Simulation summary

We ran r²SCAN on Y₆AsS₅ (space group #12) and found that its volume is 21.7 Å^3/atom.
We ran GGA-PBEsol on Sc3Zr2Co2 (space group C2/m) and found that its volume is 18.7 Å^3/atom.
When Al₂Mn₂V₃ (space group #166) is calculated with r²SCAN (remark: doubtful), the volume is 13.5 Å^3/atom.
When TiScLa₂O₆ (space group #14) is calculated with MACE-MPA-0 (machine-learned potential), the volume is 13.0 Å^3/atom.